| compound | symmetry | case | method | remark | result |
|---|---|---|---|---|---|
| KAlHf<sub>2</sub>O<sub>6</sub> | Amm2, orthorhombic | - | PBEsol | - | density ρ 4.857 g/cm³; mean distance to the closest neighbouring atom 1.958 Å; a-axis length 7.206 Å; b-axis length 5.669 Å; c 8.687 Å; average Hf-site bond length (4 nearest neighbors) 1.960 Å |
| CrSi2-type HfSn<sub>2</sub> | - | biaxially strained by -1.2% in the (0001) plane | r2SCAN | doubtful | strain-induced change in total energy 5.047 meV atom⁻¹ |